DFT results

Task: estimate the hybrid DFT (HSE06) result for ordered MgTiIrIn0.5Al0.5 in P-4m2, tetragonal (+0.5% biaxial strain parallel to (001)).
Answer: computed energy band gap 1.26 eV